Calculated properties

Q: What does HSE06 on r2SCAN geometries give for an O atom (bonded to 2 Ga and 1 Zn; 3.18 Å from the defect) at interstitial H (charge -1; as H on metal; nearest metals Ga at 1.6 Å, Zn at 2.3 Å, Zn at 2.5 Å, In at 3.1 Å and Ga at 3.1 Å) in amorphous InGaZnO4 (cooled at 270 K/ps) (remark: such values missed their lab check; a learned potential made the glass; usually not the lowest form at this charge)?
A: The quadrupole coupling C_Q of ¹⁷O is 5.52 MHz.